Calculated properties

Crystal; Symmetry; Theory; Result
K3AuGe4; #59; r2SCAN; "relative coherence contribution to the lattice thermal conductivity at 300 K (r2SCAN) 16 %; ratio of κL in the most conductive direction to that in the least conductive at 300 K (Boltzmann transport, r²SCAN) 2.50; minimum over directions of the lattice thermal conductivity κl at 300 K from r2SCAN Boltzmann transport 0.44 W/m-K; mean relative phonon linewidth at 300 K (r2SCAN) 6.6 %; highest principal lattice thermal conductivity (LTC) at 300 K from an r2SCAN phonon BTE calculation 1.11 W/m-K; phonon mean-free-path at a normalised accumulated thermal conductivity of 0.5 at 300 K (Peierls–Boltzmann equation, r²SCAN) 15.3 nm"
La2(CN2)NCl; #65; r2SCAN; "relative coherence contribution to the lattice thermal conductivity at 300 K (r2SCAN) 5 %; mean relative phonon linewidth at 300 K (r2SCAN) 2.0 %; highest principal lattice thermal conductivity (LTC) at 300 K from an r2SCAN phonon BTE calculation 6.07 W/m-K; phonon mean-free-path at a normalised accumulated thermal conductivity of 0.5 at 300 K (Peierls–Boltzmann equation, r²SCAN) 15.1 nm; directionally averaged lattice thermal conductivity κl at 300 K for a monoisotopic composition (Peierls–Boltzmann equation, r2SCAN) 3.74 W/m-K; relative weight of four-phonon processes in the scattering of heat-conducting phonons at 300 K (r2SCAN Boltzmann transport) 15 %"